Computed values

HSE06+SOC run on Al0.9375Ga0.0625P0.8125Sb0.1875/Al0.6875Ga0.3125As0.4375P0.5625 on GaAs(001) finished: conduction band offset of Al₀.₆₈₇₅Ga₀.₃₁₂₅As₀.₄₃₇₅P₀.₅₆₂₅ with respect to Al₀.₉₃₇₅Ga₀.₀₆₂₅P₀.₈₁₂₅Sb₀.₁₈₇₅ = 0.148 eV, valence band offset of Al₀.₉₃₇₅Ga₀.₀₆₂₅P₀.₈₁₂₅Sb₀.₁₈₇₅ with respect to Al₀.₆₈₇₅Ga₀.₃₁₂₅As₀.₄₃₇₅P₀.₅₆₂₅ = 0.100 eV, calculated band gap E_g of Al₀.₉₃₇₅Ga₀.₀₆₂₅P₀.₈₁₂₅Sb₀.₁₈₇₅ = 1.62 eV, calculated band gap E_g of Al₀.₆₈₇₅Ga₀.₃₁₂₅As₀.₄₃₇₅P₀.₅₆₂₅ = 1.87 eV
r2SCAN+rVV10 run on Fm-3m LaSe(100) on Fm-3m SrS(100) finished: d_min (film–substrate) = 3.01 Å, dipole potential step across the interface = 0.411 eV
r2SCAN with HSE06 band edges run on CaGe₂/InP(110) stack (remark: this method failed a lab check: a barrier's change between two contacts on one III–V crystal; this method failed a lab check: a barrier's change between two nitrides or other such compounds on Si or Ge) finished: electron injection barrier = 0.0259 eV, hole injection barrier = 1.31 eV
DFT (r2SCAN) run on Ni₃FeS₄ [P4̄3m, #215] finished: largest atomic magnetic moment = 2.26 Bohr magnetons, volume magnetization μ_0M = 0.01 T, unsigned degree of spin polarisation at E_F = 69 %, E(lowest non-FM order) − E(FM) = 16 meV per magnetic atom
r2SCAN+rVV10 run on P4/nmm PrOI(001) on P63/mmc MoSe2(0001), fit 2 finished: work of separation = 0.243 J m-2, d_min (film–substrate) = 3.87 Å, dipole potential step across the interface = -0.131 eV
r2SCAN+rVV10 run on F4̄3m GaSb(110) on a P2₁/m HfSe₃(001) substrate finished: work of separation = 0.217 J m-2, d_min (film–substrate) = 3.56 Å, dipole potential step across the interface = 0.00562 eV
HSE06 with r2SCAN's spin-orbit shift run on 2D heterostructure Mo₀.₅W₀.₅Se₂/WSSe finished: calculated band gap E_g of WSSe = 1.90 eV, calculated band gap E_g of Mo₀.₅W₀.₅Se₂ = 1.76 eV
r2SCAN+rVV10 run on Pm3̄m SrHg(100) on a Fm3̄m TiN(100) substrate finished: work of separation = 0.969 J m-2, d_min (film–substrate) = 2.48 Å, contact potential difference (CPD) = 1.10 eV
r2SCAN+rVV10 with HSE06 band edges run on Pnma PbCl2(100) on Fd-3m Si(111), fit 3 finished: valence band offset of PbCl₂ with respect to Si = -2.37 eV, conduction band offset of PbCl₂ with respect to Si = 0.777 eV
r2SCAN+rVV10 run on Pm3̄m PrB₆(111) on a P4/mmm BaNb₇O₉(001) substrate finished: work of separation = 0.994 J m-2, d_min (film–substrate) = 2.39 Å, contact potential difference (CPD) = 1.10 eV
r2SCAN+rVV10 run on I4/mmm In(101) on a Fd3̄m PrMg₂(111) substrate finished: work of separation = 2.20 J m-2, d_min (film–substrate) = 2.91 Å, contact potential difference (CPD) = 0.647 eV
r2SCAN+rVV10 with HSE06 band edges run on Ia-3 Mg3P2(110) on Imma MgB7(010) finished: valence band offset of Mg₃P₂ with respect to MgB₇ = -0.754 eV, conduction band offset of Mg₃P₂ with respect to MgB₇ = -0.676 eV